DFT results

[r²SCAN+rVV10] bare (110) face of RuAl, surface Ru atom (bonded to 6 Al and 4 Ru, and to 2 Cl of the adsorbate; 0.2 Å above the adsorbate-free surface's top heavy atom) beside reacted InCl3 (split into ClIn (on Ru) and 2 × Cl (on Al and Ru)), adsorption density 1.00 nm⁻² (remark: other products may be lower): shortest Ru-Al bond distance = 2.62 angstrom, longest Ru–Al bond = 2.71 angstrom, shortest Ru–Ru bond length = 2.89 angstrom, max. Ru-Ru bond distance = 3.12 angstrom, closest Ru–Cl contact distance to the adsorbate = 2.49 angstrom, longest Ru–Cl(ads) bond length = 2.51 angstrom